Simulation summary

Compound, Space group, System, Method, Result
MgPtSn, F-43m, -, PBEsol, density of states within about 0.4 eV of the Fermi level 0.423 states/eV per atom
intermetallic Sc3Hf4Zr4, "P-1, triclinic", "neutral Sc monovacancy (next to 5 Hf, 2 Sc and 5 Zr), 44-atom cell", r2SCAN, density of states within about 0.4 eV of the Fermi level 1.277 states/eV per atom
NbMo4SSe9, -, "neutral Se monovacancy (site 2 of 5) in a sheet, 30-atom cell", r2SCAN+SOC, density of states within about 0.4 eV of the Fermi level 0.425 states/eV per atom
Pt2PdAl, P4/mbm, "neutral Pt-on-Pd antisite, 32-atom cell", HSE06, density of states within about 0.4 eV of the Fermi level 0.461 states/eV per atom
intermetallic Ti2MoAl5, "P4/mmm, tetragonal", "neutral Mo-on-Ti antisite defect (site 2 of 2), 32-atom cell", r2SCAN+SOC, density of states within about 0.4 eV of the Fermi level 0.568 states/eV per atom
γ2-Mn5Al8, "R3m, rhombohedral", "In at the Al position (next to 8 Al and 3 Mn), 1 in 16", r2SCAN, density of states within about 0.4 eV of the Fermi level 0.484 states/eV per atom; spin polarisation near the Fermi level -23.47 %; net spin moment of the cell 28.79 μB; largest spin moment on one atom 3.291 μB
NbMoS2Se2, "Imm2, orthorhombic", -, r2SCAN, density of states within about 0.4 eV of the Fermi level 0.349 states/eV per atom
InB4Sb5, "Cm, monoclinic", -, HSE06, density of states within about 0.4 eV of the Fermi level 0.051 states/eV per atom
intermetallic CaAuZnGa2, "Imm2, orthorhombic", "neutral Ga monovacancy (5-fold site), 25-atom cell", r2SCAN+SOC, density of states within about 0.4 eV of the Fermi level 0.384 states/eV per atom
Ti2TaRu6Al3, P-3m1, -, r2SCAN, density of states within about 0.4 eV of the Fermi level 0.685 states/eV per atom
strontium aluminum silicide Sr2Al7Si, "P-4m2, tetragonal", "neutral Sr interstitial, 40-atom cell", r2SCAN, density of states within about 0.4 eV of the Fermi level 0.307 states/eV per atom
tantalum cobalt silicide TaCoSi, "Pnma, orthorhombic", "Al at the Si position, 1 in 8", MS-PBEl, density of states within about 0.4 eV of the Fermi level 0.452 states/eV per atom